First-principles data

We ran r²SCAN on a C_O-Sn_Hf pair in m-hafnium oxide (oxygen site having 3 hafnium neighbours, mean distance 2.08 Å, excess of spin-up over spin-down worth 0 μB at charge +2 and 1 μB at charge +1, charge +2 relaxed to a metastable form) (remark: a lower electronic state was found; one charge is never the lowest (negative U); the host also self-traps holes; such barriers missed their lab check, and real ones can be far lower) and found that its hole capture barrier E_b (classical, CCD, initial charge state q = +1) is 0.04 eV and its Marcus barrier height for hole trapping at the defect with charge +1 is 0.01 eV.
We ran r²SCAN on the Sb_Zr defect in monoclinic zirconia (total magnetic moment 1 μB for q = 0 and 0 μB for q = -1) (remark: one charge is never the lowest (negative U); the host also self-traps holes; such barriers missed their lab check, and real ones can be far lower) and found that its hole capture barrier E_b (classical, CCD, initial charge state q = -1) is 0.44 eV and its Marcus barrier height for hole trapping at the defect with charge -1 is 0.33 eV.
We ran HSE on a Ti_Si-Hᵢ pair in β-silicon nitride (overall spin moment 1 μB when the defect charge is 0, 0 μB when it is -1, metastable arrangement when it is 0) (remark: a lower electronic state was found; one vibration describes it poorly; such barriers missed their lab check, and real ones can be far lower) and found that its classical electron trapping barrier from configuration-coordinate potential energy curves, defect charge 0 before capture is 0.03 eV.
When the Sb_Hf defect in HZO (Pc) (total magnetic moment 0 μB for q = +1 and 1 μB for q = 0) is calculated with HSE (remark: one charge is never the lowest (negative U); from an extrapolated curve; such barriers missed their lab check, and real ones can be far lower), the classical electron trapping barrier from configuration-coordinate potential energy curves, defect charge +1 before capture is 0.06 eV.
When the Pd_C defect in cubic diamond (carbon) (total magnetic moment 3 μB for q = -1 and 2 μB for q = -2) is calculated with HISS (remark: from an extrapolated curve; such barriers missed their lab check, and real ones can be far lower), the classical electron trapping barrier from configuration-coordinate potential energy curves, defect charge -1 before capture is 0.06 eV.
We ran r²SCAN on a Hf_Si-Fᵢ pair in α-quartz silica (overall spin moment 1 μB when the defect charge is 0, 0 μB when it is -1, metastable arrangement when it is -1) (remark: such barriers missed their lab check, and real ones can be far lower) and found that its classical electron trapping barrier from configuration-coordinate potential energy curves, defect charge 0 before capture is 1.38 eV.
We ran HISS on the C_O defect in rutile tin dioxide (P4₂/mnm) (overall spin moment 0 μB when the defect charge is +4, 1 μB when it is +3, metastable arrangement when it is +3) (remark: it has rearranged away from the named sites; one charge is never the lowest (negative U); the same atoms are lower as another defect; an unsure charge correction; from an extrapolated curve; such barriers missed their lab check, and real ones can be far lower) and found that its classical electron trapping barrier from configuration-coordinate potential energy curves, defect charge +4 before capture is 0.00 eV, its ΔE_b for e⁻ capture (Marcus), initial charge state +4 is 0.01 eV and its Marcus barrier height for hole trapping at the defect with charge +3 is 0.97 eV.
When a Sn_Si-Te_Si pair in silicon-I (total magnetic moment 1 μB for q = +1 and 0 μB for q = 0) is calculated with HSE (remark: depends on the cell's size; such barriers missed their lab check, and real ones can be far lower), the classical electron trapping barrier from configuration-coordinate potential energy curves, defect charge +1 before capture is 0.35 eV and the ΔE_b for e⁻ capture (Marcus), initial charge state +1 is 0.17 eV.